formula  space group  case  functional  remark  result  experiment
Fe2CoPd8  C2/m, No. 12  -  DFT-PBEsol  -  mean distance from Fe to its 12 nearest neighbours 2.667 Å  -
W3Mo  P4/nmm, No. 129  -  DFT (r2SCAN)  -  volume 16 Å³/atom  -
Hf2ZnSi  P21/m  (010) surface, 9.2 Å film  DFT-PBEsol  -  surface energy 2.3 J/m2  -
CaZnIn  Pnma, No. 62  neutral V_In center, 24-atom cell  MS-B86bl  -  density of states within about 0.4 eV of the Fermi level 0.448 states/eV per atom  -
Sc2Ru3Ni  R-3m  -  DFT-PBEsol  -  density of states within about 0.4 eV of the Fermi level 0.835 states/eV per atom  -
YInSe3  P3m1  Sb substituting for Se (next to 1 In), 1 in 27  DFT (LDA)  doubtful: it includes the strain energy of another functional's geometry  substitution energy 2.6 eV  -
TaNbO5  Cc, No. 9  neutral V_O center (site 5 of 5), 28-atom cell  hybrid DFT (HSE06)  doubtful: two programs disagree under PBEsol  calculated widest gap near the Fermi level 2.650 eV; net spin moment of the cell 2 μB  -
Ag2TiF6  P-31m, No. 162  -  mTASK  -  calculated widest gap near the Fermi level 3.408 eV; calculated gap between filled and empty levels 3.408 eV  -
CaInN  P4/nmm, No. 129  -  PET-OMat-S (machine-learned potential)  without LO-TO splitting  top optical phonon 626 cm-1  -
TaNb2MoGe8  Pm  Ga substituting for Ge (site 1 of 8), 1 in 16  DFT (LDA)  -  density of states within about 0.4 eV of the Fermi level 0.537 states/eV per atom  -
Hf3Te2  I4/mmm  -  HSE06+D3(BJ)  -  density of states within about 0.4 eV of the Fermi level 0.377 states/eV per atom  -
TiTaNi2Al3Si  Pmm2, No. 25  -  DFT (r2SCAN)  -  volume 14 Å³/atom  -
CuPS(010) slab  Pnma, No. 62  5.3 Å film  hybrid DFT (HSE06)  -  ionization energy 5.5 eV  -
AgNbSeS2  Cmc2_1, No. 36  -  PET-OMAD-S (machine-learned potential)  -  energy of formation -0.7 eV/atom  -
Sc3GaAlN5(010) slab  Imm2, No. 44  4.4 Å film  r2SCAN+D3(BJ)-ATM  -  ionization energy 4.0 eV  -
Cu2SnCl6  -  Pd substituting for Cu in a sheet, 1 in 8  HSE12s  doubtful  calculated widest gap near the Fermi level 2.118 eV  -
YPtPdIn  -  (110) film, about 12 Å thick, with Ga for the outermost In  DFT (r2SCAN)  -  work function 3.4 eV  -
LaOAt  P4/nmm  sheet, 2 layers  HSE06+D3  -  electron affinity 2.2 eV  -
Ba2Pb6Se5S3  I4/mmm  -  SevenNet-0 (machine-learned potential)  -  energy of formation -0.9 eV/atom  -
CaI2  R-3m  sheet, 4 layers  PBEsol+D3(BJ)  -  calculated band gap 3.7 eV  bulk CaI2 (P-3m1): band gap = 6.0 eV
Mg3Y3IrPt2  P-62m  (10-10) surface, 18.9 Å film  SG4  -  calculated band gap 0.0 eV  -
Hg2PCl2  C2/m, No. 12  Al_Hg center (next to 1 Cl and 1 P), 1 in 12  hybrid DFT (HSE06)  doubtful: it includes the strain energy of another functional's geometry  substitution energy -1.8 eV  -
Y3InO  P6_3/mmc, No. 194  Se_O center, 1 in 6  DFT (LDA)  doubtful: it includes the strain energy of another functional's geometry  substitution energy 4.9 eV  -
MgScPt  -  (001) film, about 8 Å thick (on the ordered crystal's own axes), with Ti for the outermost Sc  DFT (r2SCAN)  -  work function 4.0 eV  -